Compound & Space group & Case & Theory & Conduction band minimum below the vacuum level [eV] \\
\hline
(001)-oriented MnO$_{6}$Se$_{2}$ surface & P2$_{1}$/c & O termination above Se, from the bulk band edges & r2SCAN+U & 6.28 \\